DFT-LDA gives an isolated sheet of ordered BiSbSe0.5Te0.5S2 (remark: doubtful: it includes the strain energy of another functional's geometry) a ΔE_mix vs. isostructural 2D Bi2Sb2SeTe5 and 2D Bi2Sb2SeS5 of -3.961 meV atom⁻¹.

r2SCAN+D3(BJ) predicts that an isolated sheet of ordered BiSbSe0.5Te2S0.5 (remark: doubtful: it includes the strain energy of another functional's geometry) has a ΔE_mix vs. isostructural 2D Bi2Sb2SeTe5 and 2D Bi2Sb2SeS5 of 15.26 meV atom⁻¹.